Calculations on the cubic PrPt2(100)/cubic aluminum antimonide (100) interface, fit 2 with r²SCAN+rVV10 (remark: this method failed a lab check: work of separation) yield a work of interfacial separation of 2.78 J m⁻².